We ran PET-OMat-S (machine-learned potential) on neutral antisite Sc on the Sr sublattice (Sc_Sr) (site 2 of 2) in Sr3ScIn12 in #123 (32-atom simulation cell, with respect to the elemental phases) and found that its formation energy is 0.23 eV.